AbA/BaB/AbA/BaB-stacked 4-layer WSe2, stacking listed bottom to top, anions in uppercase / optB86b-vdW (remark: not checked against measurements; sensitive to the choice of valence shells) / per-interface interlayer cohesive energy: 25.40 meV/Å^2
5L WS2 with layer sequence AbA–BcB–CaC–BcB–AbA (bottom to top), stacking listed bottom to top, anions in uppercase / optB86b-vdW (remark: not checked against measurements; this method probably binds layers somewhat too strongly) / per-interface interlayer cohesive energy: 25.10 meV/Å^2